InNbO4 [P2/c] by a fit to the RPA's screening (on r2SCAN's bands) → screening wave vector 1.44 Å⁻¹
AgRb₂S₄Ta [Fddd] by a fit to the RPA's screening (on r2SCAN's bands) → screening wave vector 1.22 Å⁻¹
BeMgTe₂ [I4̄2d] by a fit to the RPA's screening (on r2SCAN's bands) → screening wave vector 1.15 Å⁻¹
In₂Se₂SrTe₂ [Cccm] by a fit to the RPA's screening (on r2SCAN's bands) → screening wave vector 1.15 Å⁻¹
As₃Ca₂PSn₂ [C2] by a fit to the RPA's screening (on r2SCAN's bands) → screening wave vector 1.16 Å⁻¹
HfO₄W [P1̄] by a fit to the RPA's screening (on r2SCAN's bands) → screening wave vector 1.44 Å⁻¹
Al₂GaP₃ [Cc] by a fit to the RPA's screening (on r2SCAN's bands) → screening wave vector 1.22 Å⁻¹
zinc-blende TeZn by a fit to the RPA's screening (on r2SCAN's bands) → screening wave vector 1.17 Å⁻¹
In₃O₆Sc [Ia3̄] by a fit to the RPA's screening (on r2SCAN's bands) → screening wave vector 1.38 Å⁻¹
orthorhombic BiNbO₄ by a fit to the RPA's screening (on r2SCAN's bands) → screening wave vector 1.35 Å⁻¹
Ba3Te2O9 [P63/mmc] by a fit to the RPA's screening (on r2SCAN's bands) → screening wave vector 1.41 Å⁻¹
defect chalcopyrite Al₂Te₄Zn by a fit to the RPA's screening (on r2SCAN's bands) → screening wave vector 1.15 Å⁻¹
CdC5N4H5Cl3 [P21/c] by a fit to the RPA's screening (on r2SCAN's bands) → screening wave vector 1.30 Å⁻¹
Ag₄HgS₇Si₂ [Cc] by a fit to the RPA's screening (on r2SCAN's bands) → screening wave vector 1.26 Å⁻¹
O₃Sn₂Sr [Pcca] by a fit to the RPA's screening (on r2SCAN's bands) → screening wave vector 1.19 Å⁻¹
Bi₂O₂Se [I4/mmm] by a fit to the RPA's screening (on r2SCAN's bands) → screening wave vector 1.29 Å⁻¹
Ga₂Se₃ [P2₁/m] by a fit to the RPA's screening (on r2SCAN's bands) → screening wave vector 1.18 Å⁻¹
As₄CdGe₂Mg [I4̄] by a fit to the RPA's screening (on r2SCAN's bands) → screening wave vector 1.16 Å⁻¹
Cd5OS4 [I-4] by a fit to the RPA's screening (on r2SCAN's bands) → screening wave vector 1.24 Å⁻¹
CdCuGaS₃ [Cm] by a fit to the RPA's screening (on r2SCAN's bands) → screening wave vector 1.26 Å⁻¹
Rb2Pb2Se3 [C2/c] by a fit to the RPA's screening (on r2SCAN's bands) → screening wave vector 1.11 Å⁻¹
HgMg₂S₃ [Fdd2] by a fit to the RPA's screening (on r2SCAN's bands) → screening wave vector 1.19 Å⁻¹
BF₇Sn₂ [P2₁/c] by a fit to the RPA's screening (on r2SCAN's bands) → screening wave vector 1.29 Å⁻¹
ordered ZnSe₀.₇₅S₀.₂₅ [R3m] by a fit to the RPA's screening (on r2SCAN's bands) → screening wave vector 1.23 Å⁻¹